| crystal | symmetry | case | functional | result |
|---|---|---|---|---|
| ordered TaPtSe₂.₅Te₁.₅ | P3m1 | P_{Se} (site 5 of 5), 1 out of 20 | rVV10 | substitution energy 0.4 eV |
| nickel copper antimonide NiCuSb₂ | P3̄m1 | (112̄0) surface, 8.1 Å thin film | r²SCAN | mean distance to the nearest neighbour 2.513 Å; distance between the film's outermost nuclei 6.096 Å; shortest distance between two atoms 2.473 Å |